1. Al₆NiCoRu₄ (Cmmm, orthorhombic): PBEsol (remark: doubtful) electronic DOS in a window of about ±0.4 eV centered on the Fermi energy 0.517 states/eV per atom, spin polarization around the Fermi energy -8.86 %